Task: estimate the RPBE//rev-vdW-DF2 result for Ni(CO)4 on Si-terminated NiSi2(111) (remark: the same calculation in rev-vdW-DF2 missed its lab check).
Answer: adsorption energy ΔE_ads (exothermic negative) 0.20 eV and formation energy referenced to solid Ni and gas-phase CH4, H2O and H2 8.42 eV

Task: estimate the r2SCAN-D4//ωB97X-D3(BJ) result for gaseous MoF5(NHMe) (name: pentafluoro(methylamido)molybdenum) (remark: not checked against measurements).
Answer: VIE 10.53 eV, EA_v 2.26 eV, adiabatic electron affinity Eea 3.02 eV and anion VDE 3.30 eV

Task: estimate the ωB97X-D3(BJ) result for the gas-phase formation of Ta(NH2NH)Br4 and HBr from TaBr5 and N2H4 by protonolysis.
Answer: entropy change at 298 K and 1 bar from the separated reactants to the singlet activated complex of step 1 of 2 -192.2 J/(mol K) and ZPE correction to the TS enthalpy relative to the isolated reactants (singlet surface, step 1 of 2) 7.0 kJ mol⁻¹

Q: What does rev-vdW-DF2 give for an adatom of Cu on free-standing monolayer InSe (remark: the same atoms are lower as another defect; not checked against measurements)?
A: The uncharged-defect formation energy (μ_Cu from bulk fcc Cu) is 2.02 eV.

Q: What does RPBE on rescaled r2SCAN geometries give for the Ag-C pair (Ag on Cu's site and interstitial C) in cubic Cu (copper) (No. 225) (periodic simulation cell of 108 sites) (remark: not checked against measurements; only an order of magnitude, with no vibrational entropy)?
A: The base-10 logarithm of the mass-action constant for pair formation at 100 °C (dilute solution, concentrations per host atom) is 2.0 and the base-10 logarithm of the mass-action constant for pair formation at 400 °C (dilute solution, concentrations per host atom) is 1.8.

Task: estimate the rev-vdW-DF2 result for SiH3SiH adsorbed at the Ni-terminated (100) face of δ-Ni2Si, with axes b < a < c (remark: this method missed its lab check).
Answer: formation energy referenced to gas-phase SiH4 and H2 -2.32 eV

Q: What does r2SCAN-D4/SMD//B3LYP-D4 give for the reaction Si(SiH3)2(OH)-SiH3 + H2O (Si-Si cleavage, aqueous, Si cluster model) (no further explicit waters, etchant at 1 mol/L, direct path with no adduct) (remark: this method missed its lab check)?
A: The largest free energy barrier at 25 °C measured from the reactants or any preceding minimum is 149.1 kJ mol⁻¹ and the lg(k/s⁻¹) per bond from Eyring theory in pure H2O at 25 °C is -13.3.

Task: estimate the r2SCAN meta-GGA result for an O atom (bonded to 2 In and 1 Ga; to 3 In and 1 Ga without the defect; 3.72 Å from the defect) at interstitial H (charge +1; as a hydroxyl; nearest metals In at 2.5 Å, In at 2.7 Å, In at 2.7 Å, In at 2.9 Å and In at 3.2 Å) in amorphous indium gallium oxide with an atomic In:Ga ratio of 3:1 (remark: not checked against measurements; a learned potential made the glass; without the cell's charged background, about 0.2 eV higher per unit of positive charge; with the core hole its sign may differ).
Answer: ΔEB(O 1s, initial state) with respect to the pristine-film O average 0.09 eV and defect-induced initial-state shift in the O 1s binding energy of the same atom -0.33 eV

Task: estimate the r2SCAN+rVV10 on rescaled r2SCAN geometries result for N trapped at a vacancy of Ti in orthorhombic TiSi (titanium monosilicide) (No. 62) (N neighbouring 2 Si and 3 Ti, vacancy creation included, N from NH3 precursor giving off H2, Ti removed to its elemental phase) (remark: not checked against measurements).
Answer: energy of solution ΔE_sol (ZPE not included) 4.22 eV and solution energy with zero-point vibrational energy (ZPVE) evaluated at the r2SCAN level 3.78 eV

Q: What does rev-vdW-DF2 give for SiF3 adsorbed on W(110) (remark: this method missed its lab check)?
A: The formation energy taking HF(g), SiH4(g) and H2(g) as reference states is -5.04 eV.

Task: estimate the r2SCAN+rVV10//rev-vdW-DF2 result for CH2NH on the (111) surface of molybdenum (remark: the same calculation in rev-vdW-DF2 missed its lab check).
Answer: adsorption energy ΔE_ads (exothermic negative) -2.62 eV and formation energy taking CH4(g), NH3(g) and H2(g) as reference states 0.06 eV

Task: estimate the PBEsol ΔSCF on HSE06 geometries result for the mean line of the regular Si atoms inside the amorphous SiO2 in a stack of SiO2 on the polar faces of 4H-SiC (model 4) (remark: one small model of the interface; includes this model's interface dipole).
Answer: binding-energy separation between the Si 2p core level and the 4H-SiC VBM (calibrated with one measured line) 102.45 eV

Task: estimate the ωB97M-V//r2SCAN+rVV10 result for EtNH2 adsorbed on fluorinated monoclinic HfO2(-111), with 18.3 F per nm² (molecularly adsorbed at 0.76 per nm²) (remark: not checked against measurements; the surface is metastable, as it has a lower form; a bond of the surface opens).
Answer: adsorbate binding energy Eb (more negative = stronger binding) -1.73 eV

Task: estimate the ωB97M-V//ωB97X-D3(BJ) result for gaseous PMe(OtBu) (name: (tert-butoxo)(methyl)phosphorus) (remark: not checked against measurements).
Answer: adiabatic ionization energy 6.66 eV

Q: What does r2SCAN meta-GGA give for the bcc Fe Σ11[1-10](332) symmetric tilt GB (remark: not checked against measurements; r2SCAN probably overstates its magnetism)?
A: The ideal work of separation is 4.09 J/m2.

Task: estimate the HSE06 on r2SCAN geometries result for an O atom (bonded to 2 In and 2 Zn; 2.75 Å from the defect) at interstitial H (charge +1; as a hydroxyl; nearest metals Zn at 2.1 Å, Zn at 2.4 Å, In at 2.6 Å, In at 2.7 Å and Zn at 2.7 Å) in amorphous indium zinc oxide with an atomic In:Zn ratio of 1:3 (remark: such values missed their lab check; a learned potential made the glass; includes a lasting rearrangement of the glass).
Answer: ¹⁷O quadrupolar coupling constant C_Q 2.54 MHz